Computed values

* orthorhombic tin(II) selenide (space group Pnma), under uniaxial strain of -1.5% in the [001] direction: r2SCAN+rVV10 maximum distance from Se to its first-shell neighbors 2.783 angstrom, mean transverse normal strain 0.446 %